{"formula": "dissociation of adsorbed MoOCl into adsorbed MoCl and O on Mo(110)", "xc": "harmonic transition-state theory on rev-vdW-DF2", "remark": "this method missed its lab check on barriers", "200 °C forward rate constant, log10(k/s⁻¹)": 7.4, "300 °C forward rate constant, log10(k/s⁻¹)": 8.3, "400 °C forward rate constant, log10(k/s⁻¹)": 9.0, "300 °C reverse rate constant per site at unit coverages, log10(k/s⁻¹)": 8.1}
{"formula": "splitting of chemisorbed SiClI2 into adsorbed SiI2 and a chlorine adatom on Si-terminated NiSi2(111)", "xc": "harmonic transition-state theory on rev-vdW-DF2", "remark": "this method missed its lab check on barriers; a reactant or product has no intact minimum", "200 °C forward rate constant, log10(k/s⁻¹)": 5.4, "300 °C forward rate constant, log10(k/s⁻¹)": 6.8, "400 °C forward rate constant, log10(k/s⁻¹)": 7.7}
{"formula": "reaction of adsorbed CoCl2 with adsorbed SiH3 to form adsorbed CoCl and SiH3Cl on Co(0001)", "xc": "harmonic transition-state theory on rev-vdW-DF2", "remark": "this method missed its lab check on barriers; no saddle was found on the path; a reactant or product has no intact minimum", "log10 of the forward rate constant in s⁻¹ at 200 °C, per site at unit coverages": -11.3, "log10 of the forward rate constant in s⁻¹ at 300 °C, per site at unit coverages": -6.5, "log10 of the forward rate constant in s⁻¹ at 400 °C, per site at unit coverages": -3.1}
{"formula": "dissociation of adsorbed WCl5 into adsorbed WCl4 and Cl on W(110)", "xc": "harmonic transition-state theory on optB88-vdW//rev-vdW-DF2", "remark": "the same calculation in rev-vdW-DF2 missed its lab check on barriers; it probably has a faster way to split", "200 °C forward rate constant, log10(k/s⁻¹)": 11.6, "300 °C forward rate constant, log10(k/s⁻¹)": 11.8, "400 °C forward rate constant, log10(k/s⁻¹)": 12.0, "300 °C reverse rate constant per site at unit coverages, log10(k/s⁻¹)": 4.7, "base-10 logarithm of the reactive sticking coefficient at 300 °C": 0.0}
{"formula": "CH2C(C)CH2* → CH2CC* + CH2* on Ru(10-11)", "xc": "harmonic transition-state theory on RPBE//rev-vdW-DF2", "200 °C forward rate constant, log10(k/s⁻¹)": 5.3, "300 °C forward rate constant, log10(k/s⁻¹)": 6.7, "400 °C forward rate constant, log10(k/s⁻¹)": 7.7, "300 °C reverse rate constant per site at unit coverages, log10(k/s⁻¹)": 5.4}
{"formula": "*SiBrCl2 → *SiCl2 + *Br on C54-TiSi2(111) (Si-terminated)", "xc": "harmonic transition-state theory on rev-vdW-DF2", "remark": "this method missed its lab check on barriers", "200 °C forward rate constant, log10(k/s⁻¹)": 11.2, "300 °C forward rate constant, log10(k/s⁻¹)": 11.4, "400 °C forward rate constant, log10(k/s⁻¹)": 11.6, "300 °C reverse rate constant per site at unit coverages, log10(k/s⁻¹)": 10.6}
{"formula": "the reaction CH2CHCHCH2* → CH2CHCCH2* + H* on Rh(211)", "xc": "harmonic transition-state theory on rev-vdW-DF2", "remark": "this method missed its lab check on barriers", "200 °C forward rate constant, log10(k/s⁻¹)": 3.7, "300 °C forward rate constant, log10(k/s⁻¹)": 5.2, "400 °C forward rate constant, log10(k/s⁻¹)": 6.3, "300 °C reverse rate constant per site at unit coverages, log10(k/s⁻¹)": 8.4, "base-10 logarithm of the reactive sticking coefficient at 300 °C": 0.0}
{"formula": "CHC_ads → CH_ads + C_ads on Ni2Si(100) (δ phase, Ni surface termination, Miller indices for b < a < c)", "xc": "harmonic transition-state theory on r2SCAN+rVV10//rev-vdW-DF2", "remark": "the same calculation in rev-vdW-DF2 missed its lab check on barriers", "200 °C forward rate constant, log10(k/s⁻¹)": -6.2, "300 °C forward rate constant, log10(k/s⁻¹)": -2.9, "400 °C forward rate constant, log10(k/s⁻¹)": -0.6, "300 °C reverse rate constant per site at unit coverages, log10(k/s⁻¹)": 3.9}